DFT results

Crystal, Symmetry, System, Functional, Result, lab value
HgCoMn₄O₈, "F4̄3m, no. 216", -, PBE+U, lattice constant a 8.771 Å, -
Hf3V3Al6C10, P-3m1, -2.25% biaxial strain in the (0001) plane, PBEsol, lattice constant a 3.181 Å; lattice constant c 26.28 Å; density 6.995 g/cm³; mean distance to the nearest neighbour 2.033 Å; shortest distance from Hf to its first shell of neighbours 2.232 Å; longest distance from Hf to its first shell of neighbours 2.379 Å, -
BaNi₂GeSn, "I4mm, no. 107", +1% [110] uniaxial strain, PBE, lattice constant a 4.408 Å; lattice constant c 11.47 Å; density 6.649 g/cm³; mean distance to the nearest neighbour 2.627 Å; shortest distance from Ba to its first shell of neighbours 3.469 Å; longest distance from Ba to its first shell of neighbours 4.408 Å, -
ZnSnO₃, "C2/m, no. 12", +3% [001] uniaxial strain, LDA, lattice constant a 12.57 Å; lattice constant b 3.210 Å; lattice constant c 6.164 Å; density 6.416 g/cm³; mean distance to the nearest neighbour 1.944 Å; shortest distance from Zn to its first shell of neighbours 1.897 Å, -
HfTiOs2As2, Amm2, +0.5% biaxial strain in the (100) plane, LDA, lattice constant a 7.612 Å; lattice constant b 11.22 Å; lattice constant c 6.462 Å; density 13.66 g/cm³; mean distance to the nearest neighbour 2.538 Å; shortest distance from As to its first shell of neighbours 2.458 Å, -
Nb₂RuCu, "P4/mmm, no. 123", -, r2SCAN, lattice constant a 3.008 Å; lattice constant c 6.831 Å; density 9.418 g/cm³; mean distance to the nearest neighbour 2.724 Å; shortest distance from Cu to its first shell of neighbours 2.735 Å; longest distance from Cu to its first shell of neighbours 3.008 Å, -
SrHf₅, "P2/m, no. 10", +0.75% [010] uniaxial strain, r2SCAN, lattice constant a 6.105 Å; lattice constant b 3.203 Å; lattice constant c 7.806 Å; density 10.72 g/cm³; mean distance to the nearest neighbour 3.060 Å; shortest distance from Sr to its first shell of neighbours 3.203 Å, -
cubic LaAlO3, Pm-3m, -, PBE, lattice constant a 3.811 Å; density 6.418 g/cm³; mean distance to the nearest neighbour 2.063 Å, "a = 3.79 Å (E2_1 (perovskite type), listed as cubic, diffraction); LaAlO3 (perovskite, R-3c): density = 6.532 g/cm³ (from unit-cell volume)"
GeSi₂C₂Sn, "Cm, no. 8", +1.5% equibiaxial strain in (100), PBE, lattice constant a 11.49 Å; lattice constant b 3.537 Å; lattice constant c 5.178 Å; density 4.730 g/cm³; mean distance to the nearest neighbour 2.047 Å; shortest distance from Si to its first shell of neighbours 1.911 Å, -
B2 HfOs, -, -2% equibiaxial strain in (111), PBE, lattice constant a 3.232 Å; density 18.15 g/cm³; mean distance to the nearest neighbour 2.774 Å; shortest distance from Os to its first shell of neighbours 2.774 Å; longest distance from Os to its first shell of neighbours 2.871 Å; strain normal to the (111) plane 1.875 %, "unstrained HfOs (CsCl type, Pm-3m): a = 3.239 Å"
Ni₃Al, "Fm3̄m, no. 225", P = 6 GPa, PBEsol, lattice constant a 5.544 Å; density 7.915 g/cm³; mean distance to the nearest neighbour 2.401 Å; shortest distance from Al to its first shell of neighbours 2.401 Å; longest distance from Al to its first shell of neighbours 2.401 Å; change in volume -2.780 %, Ni3Al (Pm-3m) at ambient pressure: density = 7.5 g/cm³
Pb₂ZrTiO₆, "Pmm2, no. 25", -, PBE, lattice constant a 4.034 Å; lattice constant b 7.986 Å; lattice constant c 4.452 Å; density 7.519 g/cm³; mean distance to the nearest neighbour 2.044 Å; shortest distance from Pb to another atom 2.488 Å, -
AgYTe₂, "P4̄m2, no. 115", P = 1 GPa, PBE, lattice constant a 4.768 Å; lattice constant c 6.446 Å; density 5.122 g/cm³; mean distance to the nearest neighbour 2.848 Å; mean distance from the Y site to its 4 nearest neighbours 2.940 Å, "AgYTe2 (trigonal, CuScS2 type, P3m1) at ambient pressure: density = 6.6 g/cm³ (X-ray)"
GaAl₂P₃, "Cc, no. 9", +3.6% equibiaxial strain in (010), PBE, lattice constant a 6.986 Å; lattice constant b 11.48 Å; lattice constant c 6.987 Å; density 2.724 g/cm³; mean distance to the nearest neighbour 2.404 Å; shortest distance from Ga to its first shell of neighbours 2.410 Å, -
Fe2AsBr, P-6m2, -, PBEsol, lattice constant a 3.604 Å; lattice constant c 5.835 Å; density 6.744 g/cm³; mean distance to the nearest neighbour 2.403 Å, -
NaHF2, R-3m, -, PBEsol, lattice constant a 3.488 Å; lattice constant c 13.78 Å; density 2.127 g/cm³; mean distance to the nearest neighbour 1.438 Å; shortest distance from Na to its first shell of neighbours 2.320 Å; longest distance from Na to its first shell of neighbours 2.320 Å, "a = 3.468, c = 13.76 Å (CsCl2I type, 298 K), density = 2.14 g/cm³"